Computed values

TaWS3Se [P3m1], P-for-Se substitution, site fraction 1/4
functional: rev-vdW-DF2
remark: doubtful
density of states within about 0.4 eV of the Fermi level: 0.472 states/eV per atom

cubic gallium(III) nitride, (110)-oriented surface, 4.8-Å-thick slab
functional: PBE
ionization potential: 5.45 eV
experiment: GaN (P63mc): ionisation energy 7.5 eV (p-type; sum of electron affinity and band gap)

SiGeO4 [Cmmm], neutral O vacancy (next to 2 Ge and 1 Si), 24-atom cell
functional: PBE
mean outward shift of the defect site's first shell of neighbours: -0.069 Å
largest shift of a host atom: 0.168 Å

LaYO3 (lanthanum yttriate) [P2_1/m], (010)-oriented surface, 7.6-Å-thick slab
functional: PBE0@PBE
electron affinity: 0.82 eV

GaAlAsSb [Pmm2], Fe-for-Ga substitution, 25% Fe substitution
functional: r²SCAN
remark: doubtful: the moment doesn't fit the electron count, so bands are partly filled on this k-mesh
net spin moment of the cell: 3.75 μB
largest spin moment on one atom: 3.318 μB

Cd3Hg3S3TeSe2 [P31m]
functional: Stillinger-Weber (force field)
shear modulus (Hill average): 25.74 GPa
Young's modulus (Hill average): 67.13 GPa
highest zone-centre vibration of the computed cell: 339.4 cm⁻¹
energy of mixing from CdHgSTe and CdHgSSe in the P3m1 structure: -0.842 meV/atom
Poisson's ratio (Hill average): 0.304
longitudinal speed of sound in a polycrystal: 3.692 km/s

MgZn2-type HfAl2, Sc-for-Hf substitution, site fraction 1/12
functional: PBE
density of states within about 0.4 eV of the Fermi level: 0.380 states/eV per atom

Fe2Co2PtNi [P4/mmm], (110)-oriented surface, 8.2-Å-thick slab
functional: PBEsol
remark: doubtful: it includes the strain energy of another functional's geometry
surface energy: 2.53 J/m2

Ga4SeS2Te3 [Cm]
functional: PBE+D3(BJ)
density: 5.689 g/cm³
mean distance to the nearest neighbour: 2.570 Å
lattice constant a: 15.06 Å
lattice constant b: 3.787 Å
lattice constant c: 8.290 Å
β of the conventional cell: 96.58 °

diamond cubic Si [Fd-3m]
functional: r2SCAN+rVV10
calculated smallest direct gap: 2.747 eV
experiment: smallest direct gap 3.4 eV (diamond, approximate)

orthorhombic tin(II) sulfide [Pnma], (010)-oriented surface, 6.0-Å-thick slab
functional: HSE06
ionization potential: 5.51 eV
experiment: SnS (Pnma): ionisation energy 4.71 eV (single crystal, 300 K, XPS)

Si2GeSn [P3m1], neutral H in an interstitial position, 32 atoms per supercell, pure elements as reference
functional: PET-OMAD-S (machine-learned potential)
formation energy: 0.73 eV

2H-MoSSe [P6_3mc], neutral antisite Mo on the S sublattice, 24-atom host supercell
functional: LDA
calculated gap between filled and empty levels: 0.000 eV

orthorhombic calcium dichloride [Pnnm], (010)-oriented surface, 9.7-Å-thick slab
functional: HSE06@PBE
electron affinity: 2.04 eV

Bi3Sb5 [R3m], neutral Sb-on-Bi antisite, 32-atom cell, Bi-rich
functional: WC
formation energy: 0.01 eV

FeSe (ferrous selenide) [P6_3/mmc], (11-20)-oriented surface, 5.6-Å-thick slab
functional: r²SCAN
density of states within about 0.4 eV of the Fermi level: 0.871 states/eV per atom
spin polarisation near the Fermi level: -28.88 %
largest spin moment on one atom: 2.671 μB

HfZrSi2 [P2_1/m], (100)-oriented surface, 5.3-Å-thick slab
functional: MACE-MPA-0 (machine-learned potential)
surface energy: 1.86 J/m2

KHg2, (110) film, about 11 Å thick, with Zn for the outermost Hg
functional: PBEsol
remark: doubtful
density of states within about 0.2 eV of the Fermi level: 0.461 states/eV per atom

Sb2S3, I substituting for S (6-fold site) in a sheet, under -0.5% of biaxial strain in its plane, 8.33% I
functional: HSEsol
remark: doubtful: the k-mesh, or the interpolation on it, may be too coarse
calculated widest gap near the Fermi level: 1.058 eV
net spin moment of the cell: 0.497 μB
largest spin moment on one atom: 0.036 μB

W3Mo2 [I4/mmm], Ta-for-Mo substitution, site fraction 1/10
functional: r²SCAN
remark: doubtful
substitution energy: -0.56 eV

TiSb2 (titanium diantimonide) [I4/mcm], (101)-oriented surface, 10.8-Å-thick slab
functional: r²SCAN
work function: 4.26 eV

Bi (elemental bismuth), (0001) thin film, ca. 8 Å thick
functional: PBE+SOC
remark: doubtful
work function: 3.57 eV

Pd2GeSi [P2_1/m]
functional: PBE
remark: doubtful: it includes the strain energy of another functional's geometry
formation energy: -0.48 eV/atom

ZrTi3O8 [Cm]
functional: PBE
calculated widest gap near the Fermi level: 2.260 eV
calculated gap between filled and empty levels: 2.260 eV